1. amorphous In-Ga-Zn oxide (In:Ga:Zn = 2:1:1), O atom (neighbours Ga at 1.92 Å (which has 5 O), In at 2.08 Å (6 O), In at 2.11 Å (6 O)), defect-free, quenched sample 4: HSE06 ΔSCF on r2SCAN geometries (remark: not checked against measurements; a learned potential made the glass) O 1s XPS binding energy shift vs. the mean over O atoms in the defect-free film -0.59 eV
2. bixbyite In2O3 in Ia-3, Ga on In's site next to interstitial O, charge 0, on the In site with 6 O at 2.13 to 2.23 Å, atom: O with 1 O at 1.49 Å, 1 Ga at 1.91 Å and 1 In at 2.27 Å, part of the defect: r2SCAN ΔSCF (remark: such values missed their lab check) O 1s XPS chemical shift relative to the defect-free host 1.76 eV, initial-state term of ΔEB(O 1s) (defective minus perfect crystal) 1.21 eV, final-state contribution to the O 1s core-level shift relative to the perfect crystal 0.55 eV
3. cubic Y2O3, V_O defect, charge 0, atom: O with 4 Y at 2.25 to 2.34 Å, 4.6 Å from the defect: PBEsol ΔSCF on r2SCAN geometries (remark: such values missed their lab check) O 1s XPS chemical shift relative to the defect-free host 0.04 eV
4. SiO2 on Si(001) under 1.5% biaxial tension, O atom (bonded to 2 Si at 1.61 to 1.62 Å with an angle of 156°; 3.7 Å from the defect's centre; 2.1 Å into the amorphous SiO2 from the interface) at a Si dangling bond (backed by three Si) (charge 0; spin moment 1 μB; 0.9 Å into the Si from the interface) in a stack: r2SCAN ΔSCF on HSE06 geometries (remark: atoms' shifts narrowly missed their lab check; one small model of the interface; the mean of any spin-split line) ΔBE(O 1s) vs. the interior mean of defect-free amorphous SiO2 -0.09 eV
5. InGaZnO4 (amorphous, quench rate = 3 K/ps), O atom (neighbours Ga at 1.80 Å (which has 4 O), Zn at 1.94 Å (4 O), Zn at 1.95 Å (4 O)), quenched sample no. 1, free of defects: r2SCAN ΔSCF (remark: not checked against measurements; a learned potential made the glass) O 1s XPS binding energy shift vs. the mean over O atoms in the defect-free film -0.33 eV
6. clean, distorted cubic TaN(100) surface, O atom (bonded to C, and to Ta of the surface) of intact adsorbed HCOOH, areal coverage of 0.65 per square nanometer: RPBE ΔSCF on r2SCAN+rVV10 geometries (remark: not checked against measurements; the thin slab distorts; the surface is metastable, as it has a lower form; the slab is probably too thin, so it may be 0.4 eV off; at best metastable, as a reacted form is lower) ΔBE(O 1s) vs. O bonded to C in HCOOH(g) (adsorbate-free surface work function Φ added) -3.89 eV
7. amorphous indium gallium oxide with an atomic In:Ga ratio of 1:1, O atom (neighbours Ga at 1.83 Å (which has 4 O), In at 2.14 Å (4 O), In at 2.17 Å (6 O); 2.18 Å from the defect) at an O vacancy (charge +2; the missing O was bonded to 1 In and 2 Ga; nearest metals Ga at 2.3 Å, Ga at 2.3 Å, Ga at 2.6 Å, Ga at 2.8 Å and In at 3.1 Å): LAK ΔSCF on r2SCAN geometries (remark: not checked against measurements; a learned potential made the glass; without the cell's charged background, about 0.2 eV higher per unit of positive charge) O 1s XPS binding energy shift vs. the mean over O atoms in the defect-free film 0.49 eV
8. TiN(111) with a mixed O/OH termination (O:OH = 2:1) filling all sites of the next N layer, O atom (in HO2; bonded to O, and to Ti of the surface) of reacted O2 (turned into HO2 (with H from the slab, on Ti)), areal coverage of 1.08 per square nanometer: PBEsol ΔSCF on r2SCAN+rVV10 geometries (remark: not checked against measurements; an idealized termination; other products may be lower) O 1s chemical shift from oxygen bonded to 2 H in the free H2O molecule, vacuum-referenced by adding the adsorbate-free surface's work function -4.59 eV
9. sinoite (Si2N2O), C_N defect, charge -1, atom: O with 2 Si at 1.60 to 1.65 Å, 2.8 Å from the defect: PBEsol ΔSCF on r2SCAN geometries (remark: such values missed their lab check) O 1s XPS chemical shift relative to the defect-free host -0.96 eV
10. α-cristobalite SiO2(101) with 4.9 Si-H per nm², O atom (in OH; bonded to H, and to Si of the surface) of reacted atomic O (turned into OH (with H from the slab, on Si)), areal coverage of 0.61 per square nanometer: HSE06 ΔSCF on r2SCAN+rVV10 geometries (remark: not checked against measurements; other products may be lower) EB(O 1s) − EB(O 1s of O bonded to 2 H in gas-phase H2O) -1.39 eV
11. monoclinic HfO2(001) on amorphous SiO2, O atom (bonded to 1 Si at 1.61 Å and 2 Hf at 2.20 to 2.34 Å; 4.7 Å from the defect's centre; 0.2 Å into the monoclinic HfO2 from the interface) at an O vacancy with 2 La in place of 2 Hf beside it (charge -2; 1.0 Å into the monoclinic HfO2 from the interface) in a stack: PBEsol ΔSCF on HSE06 geometries (remark: atoms' shifts narrowly missed their lab check; one small model of the interface; includes a wider rearrangement of the stack) O 1s binding energy shift with respect to the same atom without the defect -0.38 eV, initial-state term of ΔEB(O 1s) relative to the same atom in the defect-free model -0.39 eV, O 1s ΔBE, final-state part (with defect minus without, same atom) 0.01 eV
12. amorphous 3:1:1 indium-gallium-zinc oxide, O atom (neighbours Zn at 1.95 Å (which has 4 O), Zn at 1.96 Å (4 O), Zn at 1.97 Å (4 O), In at 2.11 Å (6 O); 2.91 Å from the defect) at an O vacancy holding one H (charge +1; as H on metal; the missing O was bonded to 2 In and 2 Zn; nearest metals Zn at 1.8 Å, In at 2.2 Å, Zn at 2.6 Å, In at 3.1 Å and Ga at 3.1 Å): LAK ΔSCF on r2SCAN geometries (remark: not checked against measurements; a learned potential made the glass; without the cell's charged background, about 0.2 eV higher per unit of positive charge) O 1s XPS binding energy shift vs. the mean over O atoms in the defect-free film 0.12 eV
13. SiO2 on polar-face Al0.25Ga0.75N, O atom (bonded to 1 Si at 1.64 Å and 2 Ga at 1.96 to 2.25 Å; 0.7 Å into the amorphous SiO2 from the interface at the metal face (0001) of Al0.25Ga0.75N) in a stack: PBEsol ΔSCF on HSE06 geometries (remark: atoms' shifts narrowly missed their lab check; one small model of the interface) O 1s BE shift (reference: mean peak position inside the amorphous SiO2 film) -0.82 eV, initial-state component of the oxygen 1s chemical shift from the mean peak position inside the amorphous SiO2 0.41 eV, final-state screening component of the O 1s XPS shift from the mean line in the bulk-like region of the amorphous SiO2 -1.23 eV
14. amorphous 2:2:1 indium-gallium-zinc oxide, O atom (neighbours Ga at 1.83 Å (which has 4 O), Ga at 1.87 Å (4 O), In at 2.32 Å (6 O)), quenched sample no. 1, free of defects: HSE06 ΔSCF on r2SCAN geometries (remark: not checked against measurements; a learned potential made the glass) O 1s XPS binding energy shift vs. the mean over O atoms in the defect-free film 0.01 eV
15. beta-Ga2O3 in C2/m, interstitial N, charge -1, on the O site with 3 Ga at 1.84 to 1.94 Å, atom: O with 1 N at 1.44 Å and 2 Ga at 1.98 Å, part of the defect: HSE06 ΔSCF on r2SCAN geometries (remark: such values missed their lab check) O 1s core-level shift with respect to the site-averaged pristine bulk value -0.35 eV
16. amorphous indium zinc oxide with an atomic In:Zn ratio of 5:1, hydroxyl's O at interstitial H (charge -1; with two electrons trapped on metals): HSE06 ΔSCF on r2SCAN geometries (remark: a learned potential made the glass; without the cell's charged background, about 0.2 eV higher per unit of positive charge; most sites may ionize in a larger cell; most sites include a lasting rearrangement of the glass; most sites are probably less stable than at charge +1) mean shift in O 1s core-electron binding energy (ΔCEBE) across 8 sites, measured from the oxygen average in the defect-free film 1.13 eV, ΔBE(O 1s) relative to the O mean in the defect-free film (min of 8 sites) 0.38 eV, highest of 8 site-resolved oxygen 1s binding-energy shifts, with the oxygen mean in the defect-free film taken as zero 1.49 eV